Calculated properties

r2SCAN+rVV10+SOC gives HgSnZn₂Te₄ [I4̄, No. 82] a ΔE_f of -0.23 eV atom⁻¹.

rVV10 predicts that ScInS₃ [Cmc2₁, No. 36] has a ΔE_f of -1.34 eV atom⁻¹.